PBEsol gives ordered Cu2Cd0.5Zn0.5SnS4 (space group P-42m, No. 111) ((001) biaxial strain, ε = -1%) a lattice strain perpendicular to the (001) planes of 1.289 %. rev-vdW-DF2 predicts that ordered MnSe0.25Te0.75 (space group P4mm, No. 99) ((001) biaxial strain, ε = -1%) has a lattice strain perpendicular to the (001) planes of 0.848 %. PBE predicts that ordered Sc0.6Ga0.4N (space group I4/mmm, No. 139) ((001) biaxial strain, ε = -2.4%) has a lattice strain perpendicular to the (001) planes of 2.024 %. PBEsol predicts that CaSn3Se2S2 (space group P4/mmm) (+1% biaxial strain in the (001) plane) has a lattice strain perpendicular to the (001) planes of -0.239 %. PBEsol predicts that Hf4CP4 (space group I4/mmm) (-1.2% biaxial strain in the (001) plane) has a lattice strain perpendicular to the (001) planes of 1.538 %. PBEsol predicts that C3Si (space group P-4m2, No. 115) ((001) biaxial strain, ε = +1%) has a lattice strain perpendicular to the (001) planes of -0.422 %. PBEsol predicts that InNaO (space group P4/mmm, No. 123) ((001) biaxial strain, ε = +1%) has a lattice strain perpendicular to the (001) planes of -0.192 %. r2SCAN predicts that ordered Ge2.5Si0.5N4 (space group I-4, No. 82) ((001) biaxial strain, ε = +1%) has a lattice strain perpendicular to the (001) planes of -1.093 %. PBE predicts that β-Sn (space group I41/amd) (+1.5% biaxial strain in the (001) plane) has a lattice strain perpendicular to the (001) planes of -1.065 %. PBEsol gives Ag2PbSnTe4 (space group I-4) (+1.6% biaxial strain in the (001) plane) a lattice strain perpendicular to the (001) planes of -2.390 %. rev-vdW-DF2 gives α-lead monoxide ((001) biaxial strain, ε = -1%) a lattice strain perpendicular to the (001) planes of 1.611 %. PBE+D3(BJ) predicts that alpha-stannous oxide (space group P4/nmm, No. 129) ((001) biaxial strain, ε = +0.5%) has a lattice strain perpendicular to the (001) planes of -0.341 %.